Within DD-r2SCAN, interstitial Ru in monoclinic HfO2 [P21/c] (net spin 2 μB at charge +2 and 1 μB at charge +1) (remark: the spin is unsure; such values missed their lab check) is found to have a vertical transition energy for radiative electron capture, initial charge state +2 of 2.48 eV and an optical ionization energy (vertical) for electron detrapping from charge +1 of 4.29 eV.